First-principles data

We ran PW91 on RhGe in Pm-3m (+4.5% shear strain between [110] and [001]) and found that its mean density of states in a window of roughly ±0.2 eV centred on EF is 1.197 states/eV per atom, its avg. Fermi velocity vF is 3.347 10⁵ m/s, its E_strain is 3.162 meV/atom and its stress in shear is 1.631 GPa.